Task: estimate the r2SCAN+D4 result for monoclinic BaO8P2Si (space group C2/m) (at p = 6 GPa).
Answer: static dielectric constant 7.2

Q: What does DFT (PBEsol) give for monoclinic Ba2O8Sn3 (space group C2/m)?
A: The static dielectric constant is 10.5.